compound & case & method & remark & log10 of the forward rate coefficient in s⁻¹ at 200 °C & log10 of the forward rate coefficient in s⁻¹ at 300 °C & log10 of the forward rate coefficient in s⁻¹ at 400 °C & log10 kb (s⁻¹ per site, unit coverages) at 300 °C \\
\hline
reaction N2H4* → 2 NH2* on Ru(0001) precovered with 0.6 cymene per nm² & 1.59 nm² cell, cymene: p-cymene & harmonic transition-state theory on rev-vdW-DF2 & this method missed its lab check on clean surfaces' barriers & 10.5 & 11.0 & 11.3 & -5.4 \\
the reaction CH2OH* → HCHO* + H* on Mo(321) & - & harmonic transition-state theory on rev-vdW-DF2 & this method missed its lab check on barriers & 9.0 & 9.7 & 10.1 & -1.8 \\